Formula, Symmetry, Case, Functional, Result
ordered In₀.₅Ga₀.₅GeTe₃, P312, -, rVV10, density of electronic states g(E) within roughly 0.4 eV on either side of the Fermi level 0.363 states/eV per atom; modulus of rigidity (Hill average) 12.73 GPa; E_Hill 33.09 GPa; highest zone-center phonon frequency of the computed cell 255.5 1/cm; ΔE_mix vs. P3̄1m InGeTe₃ and P3̄1m GaGeTe₃ 1.306 meV atom⁻¹; Poisson's ratio (Hill) 0.299
TlAuI₆, C2/m, "(100) slab, 7.2 Å film", PBEsol, E_vac − E_CBM 5.59 eV